Calculated properties

At the r2SCAN+rVV10 level, HfCp(NMe2)3 adsorbed on α-cristobalite SiO2(101) with 4.9 F per nm² (molecular adsorption, coverage 0.61 nm⁻²) shows a shortest adsorbate-surface Hf(ads)···F(surf) contact (non-bonded) of 3.47 Å, a largest change in d(Hf–C) from the free to the adsorbed molecule of -0.050 Å and a largest change in d(Hf–N) from the free to the adsorbed molecule of 0.021 Å.